Simulation summary

RPBE run on In dangling-bond defect (two In–P back bonds, one In–O) in the interfacial region of Al2O3 on In-terminated InP(001), 0.4 Å into the InP from interface 2, the lower cation-terminated (001) face of InP against Al2O3, total charge 0, reaction: In-H → bare In + H in a nearby bond (remark: one path at one site in one model; the bonds that change differ from those named; not checked against measurements) finished: Ea (forward) = 1.16 eV
r²SCAN run on near-interfacial regular In-O bond in model 2 of the amorphous SiO2/InGaZnO4 stack, both layers being amorphous, 0.4 Å into the amorphous SiO2 from interface 1, total charge 0, reaction: In-O + H2O → In-OH + H-O (remark: one path at one site in one model; the bonds that change differ from those named; an end point may not be fully relaxed; the start differs between HSE06 and r2SCAN; not checked against measurements) finished: Ea (forward) = 1.46 eV
LC-ωPBE run on As dangling-bond defect (two As–Ga back bonds, one As–Al) in the interfacial region of Al2O3 on As-terminated GaAs(001), 1.0 Å into the GaAs from interface 2, the lower As-terminated (001) face of GaAs against Al2O3, total charge 0, reaction: As• + H2 → As-H + H (remark: one path at one site in one model; the released atom ends up bonded, not free; not checked against measurements) finished: Ea (forward) = 0.81 eV
r²SCAN run on an O vacancy near the interface of amorphous HfO2 on amorphous SiO2, 2.0 Å into the amorphous HfO2 from interface 1, total charge 0, reaction: among the atoms of the O vacancy + H2, a step that breaks Hf-H, Hf-O, Hf-H, Hf-O, Hf-O and Hf-H and forms Hf-O, Hf-H, Hf-O, Hf-O, Hf-O, Hf-O, Hf-H, Hf-H and O-Si (remark: one path at one site in one model; a more direct path may be much lower; may include a change elsewhere in the stack; the start was held apart, and is no minimum; a doubtful saddle; no saddle lies above both ends; the start differs between HSE06 and r2SCAN; not checked against measurements) finished: Ea (forward) = 0.00 eV
r²SCAN run on a Si dangling bond (backed by two Si and one O) near the interface of HfO2/SiO2 on Si(001), 0.5 Å into the Si from interface 4, the lower (001) face of Si against SiO2, total charge 0, reaction: among the atoms of Si-H + HF, a step that breaks Si-H, O-H and Hf-F and forms Si-F, Hf-H and H-H (remark: one path at one site in one model; a more direct path may be much lower; the start differs between HSE06 and r2SCAN; not checked against measurements) finished: Ea (forward) = 1.65 eV
r²SCAN run on an O vacancy near the interface of SiO2 on Si(001) (model 2), 1.4 Å into the Si from interface 1, total charge 0, reaction: Si-Si + H2O → Si-OH + H-Si (remark: one path at one site in one model; may include a change elsewhere in the stack; not checked against measurements) finished: Ea (forward) = 1.29 eV, reverse barrier = 1.36 eV, ΔE = E_final − E_initial = -0.07 eV
r2SCAN+rVV10 run on Si dangling bond (back-bonded to two Ge and one O) near the HfO2/SiO2/Si0.75Ge0.25(001) interface with Si0.75Ge0.25 strained to Si, 0.4 Å into the Si0.75Ge0.25 from interface 4, the lower (001) face of Si0.75Ge0.25 against SiO2, total charge 0, reaction: among the atoms of Si-H + HCl, a step that breaks Si-H, O-H and Hf-Cl and forms Si-Cl and H-H (remark: one path at one site in one model; a more direct path may be much lower; not checked against measurements) finished: Ea (forward) = 2.06 eV
HSE06 run on a regular Si-Si bond near the interface of SiO2 on Si0.5Ge0.5(001) strained to Si, 1.6 Å into the Si0.5Ge0.5 from interface 1, total charge 0, reaction: among the atoms of Si-Si + H2O, a step that breaks Si-Si and O-H and forms Si-O, Si-H and Si-O (remark: one path at one site in one model; a more direct path may be much lower; not checked against measurements) finished: Ea (forward) = 2.54 eV, reverse barrier = 2.21 eV
HISS run on a Si dangling bond (backed by two C and one N) near the interface of nitrided SiO2 on 4H-SiC(11-20), 0.6 Å into the 4H-SiC from interface 1, total charge 0, reaction: Si-F + H2O → Si-OH + HF (remark: one path at one site in one model; an end point may not be fully relaxed; more than one step, with one saddle converged; the path dips below its start; the reactants have a lower arrangement; not checked against measurements) finished: Ea (forward) = 1.24 eV
HISS run on a Si dangling bond (backed by one Ge, one O and one Si) near the interface of HfO2/SiO2 on Si0.5Ge0.5(001) strained to Si, 0.4 Å into the Si0.5Ge0.5 from interface 4, the lower (001) face of Si0.5Ge0.5 against SiO2, total charge 0, reaction: Si• + H2 → Si-H + H (remark: one path at one site in one model; the released atom ends up bonded, not free; the same calculation in HSE06 missed its lab check) finished: Ea (forward) = 0.99 eV
r²SCAN run on oxygen vacancy near the Al2O3/Si(001) interface, 0.2 Å into the amorphous Al2O3 from interface 1, the upper (001) face of Si against Al2O3, total charge 0, reaction: among the atoms of the O vacancy + H2, a step that breaks Si-Si, Al-O, O-Al, O-Al and H-H and forms Si-H, Si-H, Si-H and Al-H (remark: one path at one site in one model; a more direct path may be much lower; not checked against measurements) finished: Ea (forward) = 1.73 eV, reverse barrier = 1.20 eV
HSE06 run on ordinary oxygen site in the vicinity of the interface of amorphous HfO2 on amorphous InGaZn4O7, 1.8 Å into the amorphous InGaZn4O7 from interface 1, total charge +1, reaction: O-H → H on another O, sought towards the channel's middle (remark: one path at one site in one model; not checked against measurements) finished: Ea (forward) = 0.32 eV, reverse barrier = 0.10 eV, ΔE = E_final − E_initial = 0.22 eV